{"formula": "SnGeBr2I2", "sg": "P2/m", "case": "sheet, 2 layers", "xc": "HSE06@PBE", "computed smallest direct gap [eV]": 2.620}
{"formula": "ordered Ge0.25Si0.75O2", "sg": "C2, #5", "case": "neutral vacant O site (VO) (site 3 of 4), supercell of 24 atoms", "xc": "PBE0@PBE", "computed widest gap near the Fermi level [eV]": 6.889, "computed gap between filled and empty levels [eV]": 6.889}